Calculated properties

Within r2SCAN linear response, ScZrFe4 (F-43m) (transition: Curie) is found to have a Curie temperature TC in the mean-field approximation (linear-response method) of 1926 K, a θCW (linear response) of 1926 K, a spin-wave bandwidth (linear response) of 818 meV and a spin stiffness D from linear-response theory of 768 meV Å².

full-Heusler Co₂MnSn (transition: Curie) was studied in r2SCAN linear response, where its Curie temperature TC in the mean-field approximation (linear-response method) equals 1174 K, its θCW (linear response) equals 1002 K and its spin-wave bandwidth (linear response) equals 588 meV. In experiments on it, the Curie-Weiss temperature is 870 K.

Mn₃Fe₂Si₃ (P6₃/mcm) (transition: Curie) was studied in r2SCAN linear response, where its Curie temperature TC in the mean-field approximation (linear-response method) equals 1256 K and its θCW (linear response) equals 1102 K.

Fe₂Pt (I4₁/amd) (transition: Curie) was studied in r2SCAN linear response, where its Curie temperature TC in the mean-field approximation (linear-response method) equals 1451 K, its θCW (linear response) equals 1429 K, its spin-wave bandwidth (linear response) equals 394 meV and its spin stiffness D from linear-response theory equals 371 meV Å².